Calculated properties

Sr8AgN2 (space group C2/m)
functional: r2SCAN+rVV10
plasma frequency: 1.42 eV
root-mean-square Fermi velocity: 2.74 ×10⁵ m/s
λ × ρ0: 71.0 ×10⁻¹⁶ Ω m²
lowest plasma frequency ωp: 1.10 eV
ħω_p (max): 1.60 eV
product of resistivity and electron mean free path along the most favourable axis: 60.4 ×10⁻¹⁶ Ω m²

Eu3S4 (space group I-43d)
functional: r²SCAN
plasma frequency: 0.71 eV
root-mean-square Fermi velocity: 0.55 ×10⁵ m/s
λ × ρ0: 59.9 ×10⁻¹⁶ Ω m²